DFT results

When a Σ13(134) boundary in tungsten decorated with hydrogen at interstitial void 2 is calculated with r2SCAN (on a learned potential's structure, coarse mesh), the average segregation energy per defect is -0.97 eV and the specific grain-boundary energy is 1.93 J m⁻².